Calculated properties

formula	space group	case	method	magnetic moment of the tungsten atom in the minimum-energy configuration [μ_B]	defect-induced volume change upon relaxation, lowest-energy state [Å3]	minimum W-Si distance in the ground state [Å]	minimum W-Ru distance in the ground state [Å]
RuSi	Pm-3m	tungsten diffusing interstitially	r²SCAN	0	31.4	2.50	2.61